DFT results

## Ba3 Li1 O9 Ru2 [P6₃/mmc], Mo dopant on a Ru site, 1 in 4
DFT-PBE results
remark: not the ground state; doubtful
density of states within about 0.4 eV of the Fermi level: 0.242 states/eV per atom
spin polarisation near the Fermi level: 52.48 %
net spin moment of the cell: 8 μB
largest spin moment on one atom: 1.256 μB

## Co9 Ta2 Ti1 [P3m1], Ru dopant on a Co site (site 1 of 5), 11.1% Ru
DFT-PBEsol results
density of states within about 0.4 eV of the Fermi level: 1.297 states/eV per atom
spin polarisation near the Fermi level: -10.02 %
net spin moment of the cell: 1.222 μB
largest spin moment on one atom: 1.310 μB

## lithium-intercalated graphite (LiC₆)
GFN1-xTB (tight binding) results
density of states within about 0.4 eV of the Fermi level: 0.194 states/eV per atom

## NbW2S6, sheet
r²SCAN+SOC results
density of states within about 0.4 eV of the Fermi level: 0.293 states/eV per atom

## hexagonal close-packed Os, neutral monovacancy, 36-atom cell
LAK results
remark: doubtful
density of states within about 0.4 eV of the Fermi level: 0.572 states/eV per atom

## pyrite-type IrSe₂
SCAN results
density of states within about 0.4 eV of the Fermi level: 0.693 states/eV per atom

## WC-type NbN [P-6m2], Zr substituting for Nb, 1 in 18
DFT-PBE results
density of states within about 0.4 eV of the Fermi level: 0.185 states/eV per atom

## L10 TiAl, Zr dopant on a Ti site, 25% Zr
DFT-PBE results
density of states within about 0.4 eV of the Fermi level: 0.845 states/eV per atom

## Al1 Hf3 N1 [Cmcm]
DFT-r2SCAN results
density of states within about 0.4 eV of the Fermi level: 0.451 states/eV per atom

## Co1 Ni3 Si8 [R-3m], As dopant on a Si site (site 3 of 4), 12.5% As
DFT-PBE results
density of states within about 0.4 eV of the Fermi level: 0.316 states/eV per atom

## Co2 Ni1 Ru1 Si8 [P4/mmm], Cu dopant on a Co site, 1 in 4
DFT-PBEsol results
density of states within about 0.4 eV of the Fermi level: 0.308 states/eV per atom

## DyCoSi [Pnma]
DFT-PBE results
density of states within about 0.4 eV of the Fermi level: 1.808 states/eV per atom
spin polarisation near the Fermi level: -65.47 %
largest spin moment on one atom: 4.774 μB

## Ga2 N1 P1 [P3m1], Si dopant on a Ga site (next to 1 N), 12.5% Si
DFT-PBE results
density of states within about 0.4 eV of the Fermi level: 0.129 states/eV per atom

## CoPdNi [P3m1], Mn substituting for Ni, 11.1% Mn
DFT-PBEsol results
density of states within about 0.4 eV of the Fermi level: 1.185 states/eV per atom
spin polarisation near the Fermi level: -57.61 %
net spin moment of the cell: 27.08 μB
largest spin moment on one atom: 3.251 μB

## Zr10Al6O [P-31m], neutral Al-on-Zr antisite (site 3 of 3), 34-atom cell
DFT-PBE results
density of states within about 0.4 eV of the Fermi level: 0.818 states/eV per atom

## Al5 Zn2 [C2/m], Ni dopant on a Zn site, 1 in 10
DFT-PBE results
density of states within about 0.4 eV of the Fermi level: 0.374 states/eV per atom

## Si4 Ta1 Ti1 [C2], Zr dopant on a Ti site, 1 in 5
DFT-PBEsol results
density of states within about 0.4 eV of the Fermi level: 0.404 states/eV per atom

## Br4 Fe3 I4 Ni1, 2D sheet
DFT (LDA) results
density of states within about 0.4 eV of the Fermi level: 1.062 states/eV per atom
spin polarisation near the Fermi level: -63.37 %
largest spin moment on one atom: 3.357 μB

## CsCl-type MgTl
DFT (LDA) results
density of states within about 0.4 eV of the Fermi level: 0.389 states/eV per atom

## Fe3 Mn2 Ni7 [Fmmm], Ag dopant on a Ni site (next to 4 Fe, 4 Mn and 4 Ni), 7.14% Ag
DFT-r2SCAN results
density of states within about 0.4 eV of the Fermi level: 0.629 states/eV per atom
spin polarisation near the Fermi level: -55.12 %
net spin moment of the cell: 43.06 μB
largest spin moment on one atom: 3.613 μB

## C1 Ge1 Si2 [R3m]
rSCAN results
density of states within about 0.4 eV of the Fermi level: 0.080 states/eV per atom

## Nb2Mo2SSe7 [P3m1]
GFN1-xTB (tight binding) results
density of states within about 0.4 eV of the Fermi level: 0.519 states/eV per atom

## TaN [P-3m1], F substituting for N, under -1.5% of biaxial strain in the (0001) plane, 1 in 18
DFT-r2SCAN results
density of states within about 0.4 eV of the Fermi level: 0.266 states/eV per atom

## Ti3VSi2Ge2 [Pmmm], Al substituting for Ge, under -1.6% of biaxial strain in the (001) plane (on the ordered crystal's own axes), 12.5% Al
DFT-r2SCAN results
density of states within about 0.4 eV of the Fermi level: 0.600 states/eV per atom

## MoCoSi [F-43m]
optB86b-vdW results
remark: doubtful
density of states within about 0.4 eV of the Fermi level: 1.067 states/eV per atom
spin polarisation near the Fermi level: 22.85 %

## Fe2P-type Pt₂Ge
DFT-PBE results
density of states within about 0.4 eV of the Fermi level: 0.240 states/eV per atom

## 3R-Ta₂CS₂, P dopant on a S site, 1 in 14
PBE+D3(BJ) results
density of states within about 0.4 eV of the Fermi level: 0.246 states/eV per atom

## TiMo [Pm-3m], Ta substituting for Mo, 1 in 16
DFT-PBE results
density of states within about 0.4 eV of the Fermi level: 1.432 states/eV per atom

## Mo1 Si6 Ta1 W1 [Cm], neutral H at an interstitial site, 27-atom cell
DFT-PBEsol results
density of states within about 0.4 eV of the Fermi level: 0.200 states/eV per atom

## In1 Li2 Lu1 [Fm-3m], neutral missing Lu atom, 32-atom cell
DFT-PBEsol results
density of states within about 0.4 eV of the Fermi level: 0.339 states/eV per atom

## ZrV2CN2 [P3m1]
rSCAN results
density of states within about 0.4 eV of the Fermi level: 0.629 states/eV per atom

## PtCuAl4 [I422]
DFT-r2SCAN results
density of states within about 0.4 eV of the Fermi level: 0.344 states/eV per atom